Simulation summary

With r2SCAN, we obtain for orthorhombic intermetallic YSc$_2$Cu [Immm, No. 71] a nearest-neighbour Sc–Cu distance of 2.77 Å and a nearest-neighbour Y–Cu distance of 3.04 Å.
With r2SCAN, we obtain for monoclinic ZrTi$_2$Ni$_3$PdAs$_4$ [Pm, No. 6] a nearest-neighbour Ni–As distance of 2.32 Å, a nearest-neighbour Pd–As distance of 2.46 Å, a nearest-neighbour Ti–As distance of 2.49 Å and a nearest-neighbour Zr–As distance of 2.70 Å.
With r2SCAN+U, we obtain for triclinic rubidium hexafluorotungstate(V) [P$\bar{1}$, No. 2] a nearest-neighbour W–F distance of 1.89 Å and a nearest-neighbour Rb–F distance of 2.94 Å.
Calculations on TaIrB [Pmma] with r2SCAN yield a NN B–B separation of 1.90 Å, a nearest-neighbour Ir–B distance of 2.27 Å and a nearest-neighbour Ta–B distance of 2.45 Å.
With r2SCAN+rVV10, we obtain for trigonal rubidium lithium lead chloride (RbLiPbCl$_6$) [P312, No. 149] a nearest-neighbour Li–Cl distance of 2.55 Å, a nearest-neighbour Pb–Cl distance of 2.55 Å and a nearest-neighbour Rb–Cl distance of 3.24 Å.
With r2SCAN, we obtain for monoclinic bismuth neptunium fluoride (BiNpF) [C2/m, No. 12] a nearest-neighbour Np–F distance of 2.41 Å and a nearest-neighbour Bi–F distance of 3.01 Å.
With r2SCAN, we obtain for Pd3Ge [Pnma] a nearest-neighbour Pd–Ge distance of 2.44 Å.
Calculations on orthorhombic intermetallic Mo$_2$CoIr$_5$ [Amm2, No. 38] with r2SCAN yield a nearest-neighbour Mo–Ir distance of 2.65 Å, a nearest-neighbour Co–Ir distance of 2.67 Å and a NN Ir–Ir separation of 2.67 Å.
Calculations on monoclinic CeNpAsO [P2$_1$, No. 4] with r2SCAN+rVV10 yield a nearest-neighbour Np–O distance of 2.23 Å, a nearest-neighbour Ce–O distance of 2.47 Å and a nearest-neighbour Np–As distance of 2.87 Å.
Calculations on triclinic intermetallic YMo$_2$Fe$_5$Co$_5$ [P$\bar{1}$, No. 2] with r2SCAN yield a nearest-neighbour Fe–Co distance of 2.36 Å, a NN Fe–Fe separation of 2.36 Å, a NN Mo–Mo separation of 2.37 Å and a nearest-neighbour Y–Co distance of 3.01 Å.
Calculations on monoclinic Zn$_2$ScAsO$_6$ [C2/c, No. 15] with r2SCAN yield a nearest-neighbour As–O distance of 1.79 Å, a nearest-neighbour Zn–O distance of 1.94 Å and a nearest-neighbour Sc–O distance of 2.03 Å.
With r2SCAN+rVV10, we obtain for monoclinic cesium silver calcium bromide (Cs$_2$Ag$_2$CaBr$_6$) [C2/m, No. 12] a nearest-neighbour Ag–Br distance of 2.56 Å, a nearest-neighbour Ca–Br distance of 2.85 Å and a nearest-neighbour Cs–Br distance of 3.63 Å.
With r2SCAN, we obtain for trigonal intermetallic Ti$_2$Ta$_4$W$_3$ [P$\bar{3}$m1, No. 164] a nearest-neighbour Ti–Ta distance of 2.77 Å, a nearest-neighbour Ti–W distance of 2.77 Å and a nearest-neighbour Ta–W distance of 2.79 Å.
With r2SCAN+rVV10, we obtain for tetragonal FrK$_2$TaPo$_4$ [I$\bar{4}$2m, No. 121] a nearest-neighbour Ta–Po distance of 2.71 Å, a nearest-neighbour K–Po distance of 3.53 Å and a nearest-neighbour Fr–Po distance of 3.85 Å.
With r2SCAN, we obtain for orthorhombic intermetallic Zr$_3$TaRu$_4$ [Pmmm, No. 47] a nearest-neighbour Ta–Ru distance of 2.73 Å and a nearest-neighbour Zr–Ru distance of 2.78 Å.
Calculations on monoclinic SbP$_5$O$_{15}$ [P2$_1$/m, No. 11] with r2SCAN+rVV10 yield a nearest-neighbour P–O distance of 1.45 Å and a nearest-neighbour Sb–O distance of 1.92 Å.
Calculations on monoclinic Ag$_2$SiF$_7$ [C2/c, No. 15] with r2SCAN+rVV10 yield a nearest-neighbour Si–F distance of 1.66 Å and a nearest-neighbour Ag–F distance of 2.06 Å.
Calculations on tetragonal intermetallic HfTa$_4$Mo$_5$ [P4/mmm, No. 123] with r2SCAN yield a nearest-neighbour Ta–Mo distance of 2.77 Å and a nearest-neighbour Hf–Mo distance of 2.87 Å.
Calculations on orthorhombic intermetallic Zr$_2$Co$_2$In [Cmmm, No. 65] with r2SCAN yield a NN Co–Co separation of 2.41 Å, a nearest-neighbour Zr–Co distance of 2.68 Å and a nearest-neighbour Co–In distance of 2.71 Å.
Calculations on tetragonal cesium ytterbium bromide (Cs$_2$YbBr$_4$) [I4/mmm, No. 139] with r2SCAN+rVV10 yield a nearest-neighbour Yb–Br distance of 2.80 Å and a nearest-neighbour Cs–Br distance of 3.55 Å.
Calculations on orthorhombic intermetallic CoAl$_6$ [Cmcm, No. 63] with r2SCAN yield a nearest-neighbour Co–Al distance of 2.41 Å.
Calculations on hexagonal scandium iridium zinc germanide (Sc$_3$IrZn$_3$Ge$_2$) [P$\bar{6}$2m, No. 189] with r2SCAN yield a nearest-neighbour Zn–Ge distance of 2.57 Å, a nearest-neighbour Ir–Zn distance of 2.58 Å and a nearest-neighbour Sc–Ir distance of 2.72 Å.
Calculations on MnCo2 [Cmmm] with r2SCAN yield a NN Co–Co separation of 2.41 Å and a nearest-neighbour Mn–Co distance of 2.48 Å.
With r2SCAN, we obtain for monoclinic intermetallic La$_4$ZnAl [C2/m, No. 12] a nearest-neighbour La–Zn distance of 3.22 Å and a nearest-neighbour La–Al distance of 3.27 Å.
Calculations on orthorhombic lead titanium tantalum oxide (Pb$_4$Ti$_2$Ta$_2$O$_{13}$) [Imm2, No. 44] with r2SCAN yield a nearest-neighbour Ti–O distance of 1.89 Å, a nearest-neighbour Ta–O distance of 1.97 Å and a nearest-neighbour Pb–O distance of 2.27 Å.
With r2SCAN, we obtain for NbFeOsGa [F-43m] a nearest-neighbour Fe–Ga distance of 2.66 Å, a nearest-neighbour Nb–Fe distance of 2.66 Å and a nearest-neighbour Nb–Os distance of 2.66 Å.
Calculations on tetragonal europium rhodium silicide (EuRhSi$_3$) [I4mm, No. 107] with r2SCAN yield a nearest-neighbour Rh–Si distance of 2.36 Å and a nearest-neighbour Eu–Si distance of 3.09 Å.
Calculations on orthorhombic yttrium iron ruthenium oxide (Y$_2$FeRuO$_7$) [Imma, No. 74] with r2SCAN+U yield a nearest-neighbour Ru–O distance of 1.93 Å, a nearest-neighbour Fe–O distance of 2.00 Å and a nearest-neighbour Y–O distance of 2.18 Å.
With r2SCAN+U, we obtain for monoclinic MoNbCrO6 [C2/c, monoclinic] a nearest-neighbour Nb–O distance of 1.94 Å, a nearest-neighbour Cr–O distance of 1.98 Å and a nearest-neighbour Mo–O distance of 2.02 Å.
Calculations on orthorhombic calcium bismuth selenide (CaBi$_2$Se$_4$) [Cmcm, No. 63] with r2SCAN+rVV10 yield a nearest-neighbour Bi–Se distance of 2.84 Å and a nearest-neighbour Ca–Se distance of 2.89 Å.
With r2SCAN+rVV10, we obtain for monoclinic GeNb$_2$Se$_6$ [C2/m, No. 12] a nearest-neighbour Nb–Se distance of 2.60 Å and a nearest-neighbour Ge–Se distance of 2.66 Å.
Calculations on trigonal calcium magnesium sulfide (Ca$_2$MgS$_3$) [P$\bar{3}$m1, No. 164] with r2SCAN yield a nearest-neighbour Mg–S distance of 2.67 Å and a nearest-neighbour Ca–S distance of 2.81 Å.